{"formula": "monoclinic hafnium oxide", "case": "Sn incorporated on the Hf sublattice adjacent to C incorporated on the O sublattice, on the O site with 3 Hf neighbours at a mean 2.08 Å, net spin 1 μB at charge +1 and 2 μB at charge 0", "xc": "HISS", "remark": "one charge is never the lowest (negative U); the spin is unsure; one vibration describes it poorly; such values missed their lab check", "HR factor, q = +1, starting at the q = 0 geometry": 29, "effective vibrational quantum ħΩ at charge +1 along the generalized coordinate Q between charge states +1 and 0 [meV]": 87, "effective vibrational quantum ħΩ at charge 0 along the generalized coordinate Q between charge states +1 and 0 [meV]": 38}
{"formula": "HfZrO4 (HZO)", "sg": "Pc, #7", "case": "H interstitial adjacent to C incorporated on the O sublattice, on the O site with 1 Hf + 2 Zr neighbours at a mean 2.11 Å, net spin 0 μB at charge +1 and 1 μB at charge 0", "xc": "DD-r²SCAN", "remark": "a lower electronic state was found; one charge is never the lowest (negative U); one vibration describes it poorly; from an extrapolated curve; such values missed their lab check", "HR factor, q = 0, starting at the q = +1 geometry": 79}